Within DFT-r2SCAN, orthorhombic ScHf2Sn (space group No. 63) is found to have a spin polarization of the current (negative for minority spin) of 0.00 %, an ωp,min over all directions of 2.83 eV, a ħω_p (largest principal component) of 2.97 eV, a resistivity–mean free path product of 21.0 10⁻¹⁶ Ω m², a ρ × λ (best axis) of 19.3 10⁻¹⁶ Ω m² and a worst-axis ρλ product of 23.5 10⁻¹⁶ Ω m². Within Boltzmann equation in r2SCAN, clinopyroxene MgGeO3 (space group C2/c) is found to have a Wigner coherence term as a fraction of the total lattice thermal conductivity at room temperature (r2SCAN, Boltzmann transport) of 3.92 %, a κph anisotropy ratio (max/min, 300 K, r2SCAN-BTE) of 1.83, a lattice thermal conductivity along the least conductive direction at room temperature (r2SCAN) of 9.86 W/m-K, a mean phonon Γ/ω at room temperature (r2SCAN BTE) of 1.12 % and a BTE-calculated mean phonon thermal conductivity κph at room temperature using the r²SCAN functional of 12.72 W/m-K. scheelite SrWO4 (space group I41/a) was studied in DFT-r2SCAN, where its electronic part of the relative permittivity at the r²SCAN level equals 3.34. rhombohedral Bi2MgTe4 (space group No. 166) was studied in rev-vdW-DF2, where its magnetization M equals 0.0 μB per atom. Within r2SCAN+rVV10, the (221) surface of Cu2ZnSiSe3S (space group Cm) is found to have an E_surf of 0.6 J/m^2. tetragonal CuZn2GaTe4 (space group No. 121) was studied in an optimally tuned hybrid with spin-orbit coupling, where its calculated band gap equals 1.8 eV. Within DFT-r2SCAN, Zr3Co3Sb3H2 (space group P-62m) is found to have a crystal density of 8.35 g/cm³, a decomposition energy ΔEd (compound minus competing phases) of 162 meV per atom, a cohesion energy of 4.43 eV/atom and a D(EF) of 0.29 per eV per atom. monoclinic HgCd2Se3 (space group No. 9) was studied in AMSET without the carriers' screening of phonons (r2SCAN's bands fitted to HSE06's, with spin-orbit coupling), where its μp at room temperature from AMSET equals 26 cm²/(V s), its maximum p-type power factor at room temperature from AMSET equals 6.1 μW/(cm K²), its AMSET thermopower at room temperature for 10¹⁹ cm⁻³ hole doping equals 304 uV/K, its dimensionless figure of merit at room temperature, optimized over hole concentration, for an assumed phonon thermal conductivity equals 0.15, its AMSET hole mobility along the second-best axis at room temperature equals 26 cm²/(V s) and its hole POP scattering rate at room temperature (undoped crystal) equals 92.2 per ps. Within DFT-r2SCAN, Pr4GaSe3 (space group R-3m) is found to have a K0 of 68 GPa. Within DFT-r2SCAN, NaZn2GaSe4 (space group I-42m) is found to have a magnetization M of 0.0 μB per atom. Within Boltzmann equation in r2SCAN, with Bi's mass set to 138.9, monazite-type bismuth phosphate (space group No. 14) (temperature: 300, mass of: Bi, mass: 138.9) is found to have an orientation-averaged phonon thermal conductivity at room temperature from the Boltzmann transport equation using r²SCAN and a modified mass for one element of 1.52 W/m-K, a phonon thermal conductivity κph in the highest-κ direction at room temperature, from the Boltzmann equation with r2SCAN and a modified mass for one element of 1.86 W/m-K, a r2SCAN BTE phonon thermal conductivity κph in the direction of poorest heat conduction at room temperature, with one element assigned a different mass of 1.30 W/m-K, a ratio of maximum to minimum directional lattice thermal conductivity at room temperature from the Boltzmann transport equation with r2SCAN and an altered atomic mass for one element of 1.43, a direction-averaged κL at room temperature without isotope scattering (r2SCAN phonon BTE, modified atomic mass for one element) of 1.53 W/m-K and a mean relative phonon linewidth at room temperature (BTE, r2SCAN, one element's mass changed) of 4.61 %. Within DFT-HSE06, BaCa2MgSi2O8 (space group P-3) is found to have a calculated direct band gap of 7.06 eV.